Simulation summary

α-gallium nitride, gallium vacancies, defect charge -3, conc. 1E20 cm-3, w/o free-carrier scattering, directional avg.
functional: PBEsol (partly with r2SCAN force constants) + T-matrix and Boltzmann transport
remark: the same calculation in r2SCAN missed its lab check on dopants that give free carriers; the defect's scattering is probably a little low; a lower structure may have been missed; this charge state may not be the stable one
lattice thermal conductivity at 300 K (free paths limited by boundaries to 20 nm): 13.6 W/(m K)
lattice thermal conductivity at 300 K (free paths limited by boundaries to 100 nm): 25.9 W/(m K)
lattice thermal conductivity at 300 K (free paths limited by boundaries to 1000 nm): 45.7 W/(m K)

beta-silicon nitride (P6₃/m), tin incorporated on the silicon sublattice, orientationally averaged, 1×10²⁰ cm⁻³ defects in the -2 charge state, Sn displaced on relaxation into an interstitial–vacancy-like pair, without phonon–carrier scattering
functional: r2SCAN + T-matrix and Boltzmann transport
remark: this method missed its lab check on dopants that give free carriers; the defect's scattering is probably a little low; this method makes the pure crystal's conductivity far too high
lattice thermal conductivity at 300 K (free paths limited by boundaries to 20 nm): 15.8 W/(m K)
lattice thermal conductivity at 300 K (free paths limited by boundaries to 100 nm): 27.3 W/(m K)
lattice thermal conductivity at 300 K (free paths limited by boundaries to 1000 nm): 40.8 W/(m K)

indium gallium zinc oxide (R3m), calcium incorporated on the indium sublattice, ordered structure, charge state -1, phonon-carrier scattering neglected, defect concentration 1×10²⁰ cm⁻³, directionally averaged
functional: HSE06 (partly with r2SCAN force constants) + T-matrix and Boltzmann transport
remark: the same calculation in r2SCAN missed its lab check on dopants that give free carriers; the defect's scattering is probably a little low; the real, disordered material conducts heat much less well
lattice thermal conductivity at 300 K (with only the defect's force-constant change): 23.9 W/(m K)

AlSb (F-43m), interstitial H, charge -1, no free-carrier scattering, 1e20 defects/cm³
functional: r2SCAN + T-matrix and Boltzmann transport
remark: this method missed its lab check on dopants that give free carriers; the defect's scattering is probably a little low
lattice thermal conductivity at 300 K (free paths limited by boundaries to 20 nm): 4.36 W/(m K)
lattice thermal conductivity at 300 K (free paths limited by boundaries to 100 nm): 8.92 W/(m K)
lattice thermal conductivity at 300 K (free paths limited by boundaries to 1000 nm): 16.8 W/(m K)

β-gallium(III) oxide, fluorine incorporated on the oxygen sublattice, 3-coordinated O site shared by two Ga octahedra, 1×10²⁰ defects per cm³ with charge +1, phonon scattering by electrons and holes omitted, orientational average
functional: PBEsol (partly with r2SCAN force constants) + T-matrix and Boltzmann transport
remark: the same calculation in r2SCAN missed its lab check on dopants that give free carriers
lattice thermal conductivity at 300 K (with only the defect's mass change): 17.0 W/(m K)

2H-aluminum nitride, silver incorporated on the aluminum sublattice, -2 charge state, 1 × 10²⁰ defects per cm³, excluding phonon scattering by free carriers
functional: PBEsol (partly with r2SCAN force constants) + T-matrix and Boltzmann transport
remark: the same calculation in r2SCAN missed its lab check on dopants that give free carriers; the defect's scattering is probably a little low; from a small supercell, whose images affect the defect strongly
lattice thermal conductivity at 300 K (perpendicular to c): 108 W/(m K)
lattice thermal conductivity at 300 K (along c): 106 W/(m K)

cubic boron arsenide, magnesium interstitial defect, +2 charge state, 1 × 10²⁰ defects per cm³, excluding phonon scattering by free carriers
functional: r2SCAN + T-matrix and Boltzmann transport
remark: this method missed its lab check on dopants that give free carriers
lattice thermal conductivity at 300 K (free paths limited by boundaries to 20 nm): 17.3 W/(m K)
lattice thermal conductivity at 300 K (free paths limited by boundaries to 100 nm): 43.9 W/(m K)
lattice thermal conductivity at 300 K (free paths limited by boundaries to 1000 nm): 94.2 W/(m K)

zinc-blende aluminum arsenide (F4̄3m), titanium incorporated on the aluminum sublattice, +1 charge state, 1 × 10²⁰ defects per cm³, excluding phonon scattering by free carriers
functional: r2SCAN + T-matrix and Boltzmann transport
remark: this method missed its lab check on dopants that give free carriers
lattice thermal conductivity at 300 K (with only the defect's mass change): 84.3 W/(m K)

4H-SiC (P63mc), interstitial Ni, 4H polytype, neutral, 1e20 defects/cm³, averaged over directions
functional: r2SCAN + T-matrix and Boltzmann transport
remark: this method missed its lab check
lattice thermal conductivity at 300 K (with only the defect's force-constant change, as if it had no mass): 309 W/(m K)

silicon-I, substitutional vanadium impurity, defect charge -1, spin moment 2 μB, concentration 1·10²⁰ cm⁻³, neglecting scattering by free electrons and holes
functional: HSE06 (partly with r2SCAN force constants) + T-matrix and Boltzmann transport
remark: the same calculation in r2SCAN missed its lab check on dopants that give free carriers; leaves out scattering by the defect's spin or reorientation; from a small supercell, whose images affect the defect strongly
lattice thermal conductivity at 300 K (with only the defect's mass change): 139 W/(m K)
lattice thermal conductivity at 300 K (with only the defect's force-constant change): 96.0 W/(m K)

3C-gallium phosphide, tungsten incorporated on the gallium sublattice, defect charge +1, spin moment 2 μB, concentration 1·10²⁰ cm⁻³, neglecting scattering by free electrons and holes
functional: PBEsol (partly with r2SCAN force constants) + T-matrix and Boltzmann transport
remark: the same calculation in r2SCAN missed its lab check on dopants that give free carriers; the defect's scattering is probably a little low; leaves out scattering by the defect's spin or reorientation; from a small supercell, whose images affect the defect strongly
lattice thermal conductivity at 300 K (with only the defect's force-constant change): 58.0 W/(m K)

zincite (zinc oxide), lanthanum incorporated on the zinc sublattice, +1 charge state, 1 × 10²⁰ defects per cm³, excluding phonon scattering by free carriers
functional: r2SCAN + T-matrix and Boltzmann transport
remark: this method missed its lab check on dopants that give free carriers; the defect's scattering is probably a little low
lattice thermal conductivity at 300 K (perpendicular to c): 24.9 W/(m K)
lattice thermal conductivity at 300 K (along c): 28.1 W/(m K)

zinc-blende boron phosphide, gallium incorporated on the boron sublattice, neutral charge state
functional: PBEsol (partly with r2SCAN force constants) + T-matrix and Boltzmann transport
remark: the same calculation in r2SCAN missed its lab check
lattice thermal conductivity at 300 K (1e17 defects/cm³): 490 W/(m K)
lattice thermal conductivity at 300 K (1e18 defects/cm³): 457 W/(m K)
lattice thermal conductivity at 300 K (1e19 defects/cm³): 340 W/(m K)
lattice thermal conductivity at 300 K (1e20 defects/cm³): 168 W/(m K)
lattice thermal conductivity at 300 K (1e21 defects/cm³): 58.0 W/(m K)

cubic diamond (carbon), zinc interstitial defect, defect charge -1, spin moment 1 μB, 1×10²⁰ defects per cm³, phonon-electron scattering not included
functional: HSE06 (partly with r2SCAN force constants) + T-matrix and Boltzmann transport
remark: the same calculation in r2SCAN missed its lab check on dopants that give free carriers; leaves out scattering by the defect's spin or reorientation; from a small supercell, whose images affect the defect strongly
lattice thermal conductivity at 300 K (free paths limited by boundaries to 20 nm): 58.3 W/(m K)
lattice thermal conductivity at 300 K (free paths limited by boundaries to 100 nm): 140 W/(m K)
lattice thermal conductivity at 300 K (free paths limited by boundaries to 1000 nm): 241 W/(m K)

zinc-blende GeSi (F-43m), In on Si's site, ordered model, charge -1, no free-carrier scattering, 1e20 defects/cm³
functional: PBEsol (partly with r2SCAN force constants) + T-matrix and Boltzmann transport
remark: the same calculation in r2SCAN missed its lab check on dopants that give free carriers; the real, disordered material conducts heat much less well
lattice thermal conductivity at 300 K (with only the defect's mass change): 55.7 W/(m K)
lattice thermal conductivity at 300 K (with only the defect's force-constant change): 70.1 W/(m K)

bixbyite In2O3 (Ia-3), Hf on In's site, C2-symmetric In site, charge +1, no free-carrier scattering
functional: HSE06 (partly with r2SCAN force constants) + T-matrix and Boltzmann transport
remark: the same calculation in r2SCAN missed its lab check on dopants that give free carriers; the defect's scattering is probably a little low
lattice thermal conductivity at 300 K (1e17 defects/cm³): 12.8 W/(m K)
lattice thermal conductivity at 300 K (1e18 defects/cm³): 12.8 W/(m K)
lattice thermal conductivity at 300 K (1e19 defects/cm³): 12.7 W/(m K)
lattice thermal conductivity at 300 K (1e20 defects/cm³): 12.2 W/(m K)
lattice thermal conductivity at 300 K (1e21 defects/cm³): 9.86 W/(m K)

periclase (magnesium oxide), fluorine interstitial defect, defect charge -1, carrier-phonon scattering not included
functional: r2SCAN + T-matrix and Boltzmann transport
remark: this method missed its lab check on dopants that give free carriers; the defect's scattering is probably a little low; may not be converged in the phonon mesh
lattice thermal conductivity at 300 K (1e17 defects/cm³): 53.7 W/(m K)
lattice thermal conductivity at 300 K (1e18 defects/cm³): 53.2 W/(m K)
lattice thermal conductivity at 300 K (1e19 defects/cm³): 49.7 W/(m K)
lattice thermal conductivity at 300 K (1e20 defects/cm³): 35.4 W/(m K)
lattice thermal conductivity at 300 K (1e21 defects/cm³): 15.3 W/(m K)

rutile germania (P4₂/mnm), aluminum incorporated on the germanium sublattice, defect charge -1, conc. 1E20 cm-3, w/o free-carrier scattering, directional avg.
functional: HSE06 (partly with r2SCAN force constants) + T-matrix and Boltzmann transport
remark: the same calculation in r2SCAN missed its lab check on dopants that give free carriers; the defect's scattering is probably a little low
lattice thermal conductivity at 300 K (free paths limited by boundaries to 20 nm): 14.3 W/(m K)
lattice thermal conductivity at 300 K (free paths limited by boundaries to 100 nm): 25.7 W/(m K)
lattice thermal conductivity at 300 K (free paths limited by boundaries to 1000 nm): 39.5 W/(m K)

wurtzite BeO (P63mc), As on O's site, charge -1, no free-carrier scattering, 1e20 defects/cm³, averaged over directions
functional: PBEsol (partly with r2SCAN force constants) + T-matrix and Boltzmann transport
remark: the same calculation in r2SCAN missed its lab check on dopants that give free carriers; the defect's scattering is probably a little low; the change in the bonds probably reaches beyond the atoms calculated
lattice thermal conductivity at 300 K (with only the defect's force-constant change): 189 W/(m K)

zinc-blende indium phosphide, niobium incorporated on the indium sublattice, neutral defect with 2 unpaired electrons, concentration 1 × 10²⁰ cm⁻³
functional: HSE06 (partly with r2SCAN force constants) + T-matrix and Boltzmann transport
remark: the same calculation in r2SCAN missed its lab check; leaves out scattering by the defect's spin or reorientation; from a small supercell, whose images affect the defect strongly
lattice thermal conductivity at 300 K (free paths limited by boundaries to 20 nm): 4.50 W/(m K)
lattice thermal conductivity at 300 K (free paths limited by boundaries to 100 nm): 11.3 W/(m K)
lattice thermal conductivity at 300 K (free paths limited by boundaries to 1000 nm): 26.0 W/(m K)

α-Al2O3 (R-3c), Ge on Al's site, charge +1, no free-carrier scattering, 1e20 defects/cm³, averaged over directions
functional: r2SCAN + T-matrix and Boltzmann transport
remark: this method missed its lab check on dopants that give free carriers; the defect's scattering is probably a little low
lattice thermal conductivity at 300 K (free paths limited by boundaries to 20 nm): 12.0 W/(m K)
lattice thermal conductivity at 300 K (free paths limited by boundaries to 100 nm): 19.6 W/(m K)
lattice thermal conductivity at 300 K (free paths limited by boundaries to 1000 nm): 28.7 W/(m K)

rutile tin dioxide, titanium incorporated on the tin sublattice, direction-averaged value for charge-neutral defects
functional: r2SCAN + T-matrix and Boltzmann transport
remark: this method missed its lab check
lattice thermal conductivity at 300 K (1e17 defects/cm³): 47.1 W/(m K)
lattice thermal conductivity at 300 K (1e18 defects/cm³): 47.1 W/(m K)
lattice thermal conductivity at 300 K (1e19 defects/cm³): 46.6 W/(m K)
lattice thermal conductivity at 300 K (1e20 defects/cm³): 42.4 W/(m K)
lattice thermal conductivity at 300 K (1e21 defects/cm³): 26.8 W/(m K)

gallium antimonide-I, boron incorporated on the antimony sublattice, defect charge -2, carrier-phonon scattering not included
functional: r2SCAN + T-matrix and Boltzmann transport
remark: this method missed its lab check on dopants that give free carriers; the defect's scattering is probably a little low
lattice thermal conductivity at 300 K (1e17 defects/cm³): 36.2 W/(m K)
lattice thermal conductivity at 300 K (1e18 defects/cm³): 35.9 W/(m K)
lattice thermal conductivity at 300 K (1e19 defects/cm³): 33.5 W/(m K)
lattice thermal conductivity at 300 K (1e20 defects/cm³): 22.4 W/(m K)
lattice thermal conductivity at 300 K (1e21 defects/cm³): 8.77 W/(m K)

zinc-blende boron nitride, tantalum incorporated on the boron sublattice, defect charge +2, carrier-phonon scattering not included
functional: HSE06 (partly with r2SCAN force constants) + T-matrix and Boltzmann transport
remark: the same calculation in r2SCAN missed its lab check on dopants that give free carriers; the defect's scattering is probably a little low; from a small supercell, whose images affect the defect strongly
lattice thermal conductivity at 300 K (1e17 defects/cm³): 896 W/(m K)
lattice thermal conductivity at 300 K (1e18 defects/cm³): 856 W/(m K)
lattice thermal conductivity at 300 K (1e19 defects/cm³): 652 W/(m K)
lattice thermal conductivity at 300 K (1e20 defects/cm³): 255 W/(m K)
lattice thermal conductivity at 300 K (1e21 defects/cm³): 52.7 W/(m K)